{"compound": "orthorhombic Fe3CoPdNi", "space_group": "Amm2", "system": "+1.5% uniaxial strain along [001]", "method": "EAM (force field)", "energy relative to the unstrained cell [meV/atom]": 0.426, "uniaxial stress, positive in tension [GPa]": 0.798}
{"compound": "MgSO", "space_group": "R3m", "system": "+1.6% biaxial strain in the (0001) plane", "method": "HSE06 hybrid DFT", "theoretical smallest direct gap [eV]": 0.762}
{"compound": "Fe4Co3Mn", "space_group": "P4/mmm", "method": "LAK", "magnetic moment [μB/atom]": 2.5}
{"compound": "cubic OsMnCoSi", "space_group": "F-43m", "method": "MACE-MPA-0 (machine-learned potential)", "volume [Å³/atom]": 12}
{"compound": "NiO", "space_group": "Fm-3m", "system": "+2% biaxial strain in the (001) plane", "method": "MACE-MPA-0 (machine-learned potential)", "remark": "not the ground state", "energy relative to the unstrained cell [meV/atom]": 8.944, "mean in-plane stress, positive in tension [GPa]": 7.277}
{"compound": "tetragonal ZrTi3O8", "space_group": "P-4m2", "system": "-2.4% biaxial strain in the (110) plane", "method": "PET-OMAD-S (machine-learned potential)", "energy relative to the unstrained cell [meV/atom]": 8.683, "mean in-plane stress, positive in tension [GPa]": -4.883}
{"compound": "orthorhombic NaCuH2S2", "space_group": "Pccm", "system": "-1% biaxial strain in the (010) plane", "method": "r2SCAN meta-GGA", "volume [Å³/atom]": 16}
{"compound": "TaNb7C8", "space_group": "Fmm2", "system": "on the lattice of TaNb7N8", "method": "GGA-PBEsol", "mean distance to the nearest neighbour [Å]": 2.214, "mean distance from the C site to its 6 nearest neighbours [Å]": 2.216}
{"compound": "BaZrTe3", "space_group": "P63/mmc", "method": "r2SCAN meta-GGA", "remark": "doubtful: it includes the strain energy of another functional's geometry", "formation energy [eV/atom]": -1.4}
{"compound": "ScCu2GaO4", "space_group": "P-3m1", "method": "r2SCAN meta-GGA", "volume [Å³/atom]": 12}
{"compound": "trigonal TaSiC2", "space_group": "P3m1", "system": "+4.5% biaxial strain in the (0001) plane, other dimensions held", "method": "MACE-MPA-0 (machine-learned potential)", "energy relative to the unstrained cell [meV/atom]": 53.26, "mean in-plane stress, positive in tension [GPa]": 13.56}
{"compound": "cubic ZnSe", "system": "+1.5% biaxial strain in the (001) plane", "method": "MACE-MPA-0 (machine-learned potential)", "lowest optical phonon at the zone centre (negative if imaginary) [cm⁻¹]": 184.8}
{"compound": "LuNbO2Se2", "space_group": "P-4m2", "system": "at 8 GPa", "method": "DFT-LDA", "theoretical band gap [eV]": 0.0}
{"compound": "trigonal Ga3B3N5Sb", "space_group": "P3m1", "method": "PET-OMat-S (machine-learned potential)", "remark": "doubtful: it includes the strain energy of another functional's geometry", "formation energy [eV/atom]": -0.3}
{"compound": "orthorhombic SnO2", "space_group": "C2221", "method": "GGA-PBE", "electron effective mass [m_e]": 0.51, "lab value": "SnO2 (P42/mnm): electron mass 0.3 m_e (density-of-states)"}
{"compound": "PbSb2Te4", "system": "two-dimensional (2D) nanosheet", "method": "GGA-PBEsol", "mean distance to the nearest neighbour [Å]": 3.056, "height between the outermost atoms [Å]": 11.11, "lattice constant a [Å]": 4.306, "mean distance from the Pb site to its 6 nearest neighbours [Å]": 3.183}